When Al6P5As [C222, #21] is calculated with LAK, the direction-averaged hole mass mh (harmonic mean) is 0.372 m₀.
We ran PBEsol on RbIF2 [P63/mmc] and found that its me* is 0.84 m₀.
When Zn2Ni3As [R-3m] is calculated with PBEsol (remark: without LO-TO splitting), the maximum zone-center phonon frequency (no LO-TO splitting) is 416 1/cm.
When CoPd3 [P4/mmm, #123] (-2% biaxial strain parallel to (001)) is calculated with PBEsol, the lowest ω_opt(Γ) (< 0 if imaginary) is 110.9 1/cm.
When CdZn2S3 [Imm2, #44] is calculated with PBEsol, the calculated lowest direct bandgap is 1.572 eV.
We ran r2SCAN+rVV10 on TlCdFBr2 [P21/m] and found that its E_form is -1.54 eV per atom.
We ran MACE-MPA-0 (machine-learned potential) on Ta3NbAs4O4 [P1, #1] and found that its GH is 33.24 GPa, its isotropic Young's modulus in the Voigt–Reuss–Hill (VRH) scheme is 91.33 GPa, its polycrystalline Poisson's ratio ν (Hill average) is 0.374, its longitudinal acoustic velocity (polycrystalline average) is 4.372 km/s, its S-wave velocity of the polycrystalline material is 1.962 km/s and its elastic Debye temperature θD is 261.4 K.
We ran HSE06 on BeCdSeTe [Pmm2, #25] (+1.5% biaxial strain parallel to (100)) and found that its V/N is 25.8 Å3/atom.